First-principles data

PBEsol run on L1₀-ordered AgAu finished: mean atomic volume = 16.9 A^3/atom